First-principles data

Al2ZnTe2Se2 (P1, No. 1) | r2SCAN+rVV10 | occupied Te 5p band center relative to the valence band maximum -2.05 eV | selenium 4p occupation number per atom 4.7 | occupied Se 4p band center relative to the valence band maximum -2.73 eV
Mg(SCN)2·4H2O (P21/c, No. 14) | r2SCAN+rVV10 | VB1–VB2 splitting 0.00 eV
CuNiSb4 (P21/c, No. 14) | r2SCAN | ⟨q_Bader⟩(Ni) -0.28 e | ⟨q_Bader⟩(Cu) -0.13 e | ⟨q_Bader⟩(Sb) 0.10 e
YCu2 (Imma) | r2SCAN | R(450 nm) 46 % | R(550 nm) 61 % | R(633 nm) 74 % | R(650 nm) 74 %
Zn5Au4Rh (P4/mmm, No. 123) | r2SCAN | formation enthalpy -0.3 eV per atom
NiTh2B10 (Pbam, No. 55) | r2SCAN | thorium 6d density of states at the Fermi energy per eV per thorium atom 0.31 | thorium 5f density of states at the Fermi energy per eV per thorium atom 0.38 | nickel 3d density of states at the Fermi energy per eV per nickel atom 0.68 | boron 2p density of states at the Fermi energy per eV per boron atom 0.13
AgK2F3 (Immm, No. 71) | r2SCAN | electron effective mass along [100] 0.55 m_0 | electron effective mass along the b axis 0.60 m_0 | electron effective mass along the c axis 0.66 m_0
HfCrNaS4 (P2/m, No. 10) | r2SCAN | net magnetization 0.0 μB per atom